Computed values

We ran PBEsol on Mn4Pd4BiSb3 (P-43m) and found that its E_f is -0.15 eV per atom. We ran r²SCAN on Li3MoS3F3 (R3) and found that its E_f is -1.87 eV per atom. We ran SG4 on C4MoNb7 (P3m1) and found that its E_f is -0.53 eV per atom. When ClH4K5 (Immm) is calculated with r2SCAN+D4 (remark: doubtful: it includes the strain energy of another functional's geometry), the E_f is -0.69 eV per atom. When ZnCdAt4 (I-4) (1 + 1 superlattice) is calculated with rev-vdW-DF2, the E_f is -0.62 eV per atom. When AgRhS2 (P3m1) is calculated with HSE06, the E_f is -0.48 eV per atom. We ran AM05 on ClCs2H3Pd (Amm2) and found that its E_f is -0.74 eV per atom. When Ga2NP (R3m) is calculated with r²SCAN, the E_f is -0.31 eV per atom.